- (CH3)2NNH2* fragmentation step giving N(CH3)2* + NH2* on an Mo(110) slab: rev-vdW-DF2 (remark: this method missed its lab check) activation energy (Ea) relative to the adsorbed reactant state 0.34 eV, apparent activation energy relative to the gas-phase reactant -1.44 eV
- decomposition of surface-bound RuO2 to surface-bound RuO and oxygen adatom on Ru(10-11): optB88-vdW//rev-vdW-DF2 (remark: the same calculation in rev-vdW-DF2 missed its lab check) activation energy (Ea) relative to the adsorbed reactant state 0.69 eV, apparent activation energy relative to the gas-phase reactant -5.43 eV